First-principles data

According to rev-vdW-DF2, a two-dimensional (2D) nanosheet of monoclinic GeTe6Ti (space group C2/m, No. 12) (2 layers thick) has an EA of 4.59 eV.

According to DFT-PBEsol, a (110)-oriented cubic F6KMnRb surface (space group F-43m, No. 216) (t_film = 11.8 Å) has an EA of 4.76 eV.